formula; method; shear modulus G [GPa]; Young's modulus E [GPa]
HfOs₂ Laves phase; r2SCAN; 98; 263